DFT results

At the LDA level, a neutral N vacancy in Sc2InN in Cmcm (32-atom cell, from the pure elements) (remark: doubtful: it includes the strain energy of another functional's geometry) shows a formation energy of 5.45 eV.
According to HSE06, a neutral Rb antisite on the Ag site in monoclinic Cs3RbAg2P2 (cesium rubidium silver phosphide) in Pm, no. 6 (supercell size: 32 atoms, reference: pure elements) (remark: doubtful: it includes the strain energy of another functional's geometry) has a formation energy of 1.79 eV.